First-principles data

SrAlSi$_{2}$ (space group P$\bar{3}$m1, no. 164) by r²SCAN → permittivity at 633 nm (ε1) 13, permittivity at 633 nm (ε2) 11
La$_{2}$Y$_{3}$Ag$_{3}$ (space group Immm, no. 71) by r²SCAN → permittivity at 633 nm (ε1) -10, permittivity at 633 nm (ε2) 15
EuZrSe$_{3}$ (space group Pnma, no. 62) by r²SCAN → permittivity at 633 nm (ε1) 11, permittivity at 633 nm (ε2) 3.2
PtTe$_{2}$ (space group R$\bar{3}$m, no. 166) by r2SCAN+rVV10 → permittivity at 633 nm (ε1) 11, permittivity at 633 nm (ε2) 20
YZn$_{11}$Si (space group C2/m, no. 12) by r²SCAN → permittivity at 633 nm (ε1) -11, permittivity at 633 nm (ε2) 43
Ru$_{3}$Al$_{2}$Ge (space group Cmmm, no. 65) by r²SCAN → permittivity at 633 nm (ε1) 2.8, permittivity at 633 nm (ε2) 4.7
Sc$_{2}$CuAu$_{2}$ZnAl$_{2}$ (space group P$\bar{4}$m2, no. 115) by r²SCAN → permittivity at 633 nm (ε1) -6.3, permittivity at 633 nm (ε2) 20
La$_{2}$Ni$_{4}$AlSi (space group P$\bar{3}$m1, no. 164) by r²SCAN → permittivity at 633 nm (ε1) -4.3, permittivity at 633 nm (ε2) 16
CaCoPt2Si2 (space group Cmmm) by r²SCAN → permittivity at 633 nm (ε1) -4.0, permittivity at 633 nm (ε2) 14
Zn$_{8}$GaAl$_{6}$ (space group P$\bar{3}$, no. 147) by r²SCAN → permittivity at 633 nm (ε1) -47, permittivity at 633 nm (ε2) 28
La$_{4}$P$_{3}$O$_{4}$ (space group Amm2, no. 38) by r²SCAN → permittivity at 633 nm (ε1) 4.9, permittivity at 633 nm (ε2) 1.4
Sc5CoAl4 (space group P4/mmm) by r²SCAN → permittivity at 633 nm (ε1) 3.2, permittivity at 633 nm (ε2) 25
Sr$_{2}$Au$_{2}$Sn (space group C2/c, no. 15) by r²SCAN → permittivity at 633 nm (ε1) -6.2, permittivity at 633 nm (ε2) 13
YPd (space group Pnma) by r²SCAN → permittivity at 633 nm (ε1) -3.1, permittivity at 633 nm (ε2) 14
CuTi8N4 (space group C2/m) by r²SCAN → permittivity at 633 nm (ε1) 1.5, permittivity at 633 nm (ε2) 17
MgIrB (space group P$\bar{6}$m2, no. 187) by r²SCAN → permittivity at 633 nm (ε1) -5.8, permittivity at 633 nm (ε2) 3.6